compound & symmetry & system & theory & total magnetic moment per atom [Bohr magnetons per atom] \\
\hline
VZr2CN2 & I4mm & on the lattice of HfZr2CN2 & DFT-PBE & 0.26 \\